Crystal  Functional  Remark  Result
silylation channel of the gas-phase VOCl3 + Si2H6 reaction leading to VO(SiH3)Cl2 + SiH3Cl  PBE0-D3(BJ)//ωB97X-D3(BJ)  not checked against measurements  H(TS) − H(separated reactants) at 298 K on the singlet (S = 0) surface 132.2 kJ mol⁻¹
the gas-phase reaction Co(EtCp)2 → Co(EtCp)(CH3) + cyclo[C(CH2)CHCHCHCH]  ωB97M(2)//PBE0-D3(BJ)  the same calculation in ωB97M-V missed its lab check on main-group barriers; the saddle lies below the separated products; a ground state's spin is unsure; a bond opens before this saddle, over an unknown barrier; the products need a change of spin  ΔH‡ at 298 K for one step 278.9 kJ mol⁻¹
gas-phase reaction W(NtBu)2(NMe2)2 + H2 → W(NtBu)2H(NMe2) + HNMe2  PBE0-D3(BJ)  not checked against measurements  apparent enthalpy barrier of the single step at 298 K, relative to infinitely separated reactants 120.2 kJ mol⁻¹; entropy of activation at 298 K and 1 bar (elementary step, from separated reactants) -120 J/(mol K)
the gas-phase abstraction SiH3N(CH3)2 + H → SiH3N(CH2)(CH3) + H2  ωB97M-V//ωB97X-D3(BJ)  this method missed its lab check on activation energies  activation enthalpy ΔH‡ at 298 K for the doublet pathway from isolated reactants 14.3 kJ mol⁻¹
gas-phase reaction Ge(NEt2)4 → Ge(NHEt)(NEt2)3 + C2H4  ωB97M(2)//PBE0-D3(BJ)  not checked against measurements  enthalpy of activation, ΔH‡, at T = 298 K for one step 270.0 kJ mol⁻¹
gas-phase reaction TiCp2Cl2 + HF → TiCpFCl2 + CpH  PBE0-D3(BJ)  not checked against measurements; the barrier from the reactants' complex may be much higher  apparent enthalpy barrier of the single step at 298 K, relative to infinitely separated reactants 120.7 kJ mol⁻¹; entropy of activation at 298 K and 1 bar (elementary step, from separated reactants) -139 J/(mol K)
gas-phase reaction Ta(NEtMe)5 + H2O → Ta(NEtMe)4(OH) + HNEtMe  PBE0-D3(BJ)  not checked against measurements; the reactants first form a complex; the barrier from the reactants' complex may be much higher  apparent enthalpy barrier of the single step at 298 K, relative to infinitely separated reactants -6.3 kJ mol⁻¹; entropy of activation at 298 K and 1 bar (elementary step, from separated reactants) -166 J/(mol K)
the gas-phase reaction SiH2I2 + HF → SiHFI2 + H2  ωB97M(2)//PBE0-D3(BJ)  not checked against measurements; the barrier from the reactants' complex may be much higher  apparent enthalpy barrier of the single step at 298 K, relative to infinitely separated reactants 135.7 kJ mol⁻¹